Compound	Symmetry	Case	Method	Onset of empty d states above E_C in HSE06-based G0W0 [eV]
tetragonal VMg4O5	I4/m, no. 87	-	spin-polarised G0W0 from HSE06	1.77
orthorhombic CuSiO3	Pmma, no. 51	-	spin-polarised G0W0 from HSE06	0.00
monoclinic VAl2O5	C2/c, no. 15	start: HSE06	spin-polarised G0W0 from HSE06	0.00
monoclinic NiSiO3	C2/c, no. 15	-	spin-polarised G0W0 from HSE06	0.00
NiGaO3	P-1	-	spin-polarised G0W0 from HSE06	0.00
triclinic V2Si2O7	P-1, no. 2	-	spin-polarised G0W0 from HSE06	0.00
monoclinic MnSrF5	C2/c, no. 15	-	spin-polarised G0W0 from HSE06	0.00
Al3CrO6	R3	start: HSE06	spin-polarised G0W0 from HSE06	0.00
β-V2Mn2O7	-	-	spin-polarised G0W0 from HSE06	0.00
tetragonal V2MgO4	I41/a, no. 88	-	spin-polarised G0W0 from HSE06	0.00
triclinic Ti4MnNiZnMgO12	P1, no. 1	-	spin-polarised G0W0 from HSE06	0.00